DFT results

DD-RSH-CAM run on Si2CN4 (Aea2), Mo on Si's site finished: nearest-neighbour distance d_NN of Mo (neighbour: N), charge +2 = 1.80 Å, off-centre displacement of the Mo atom at charge +2 = 0.04 Å, nearest-neighbour distance d_NN of Mo (neighbour: N), charge +1 = 1.86 Å, off-centre displacement of the Mo atom at charge +1 = 0.12 Å, nearest-neighbour distance d_NN of Mo (neighbour: N), charge 0 = 1.91 Å, off-centre displacement of the Mo atom at charge 0 = 0.23 Å